Crystal & Space group & Theory & Remark & Energy relative to the composition-weighted average of Cd2STe and Cd2SeTe in their P3m1 forms [meV/atom] \\
\hline
Cd6Se2STe3 & P31m & LAK & doubtful: it includes the strain energy of another functional's geometry & -0.953 \\
monoclinic Cd4 S1 Se1 Te2 & Pm & HSE & doubtful: it includes the strain energy of another functional's geometry & -0.387 \\
trigonal Cd8 S3 Se1 Te4 & P3m1 & GGA-PBE & doubtful: it includes the strain energy of another functional's geometry & 0.018 \\